Formula	Space group	Theory	Cell volume per atom [Å³/atom]
CaAg$_{2}$GeS$_{4}$	Pmn2$_{1}$, no. 31	DFT (r2SCAN)	24
Hf$_{3}$Ta$_{2}$Si$_{3}$	P6$_{3}$/mcm, no. 193	DFT-PBE	18
CoPt3O6	Cmmm	DFT (r2SCAN)	11
Rb$_{3}$CrMn$_{2}$P$_{3}$	Cmme, no. 67	DFT (r2SCAN)	25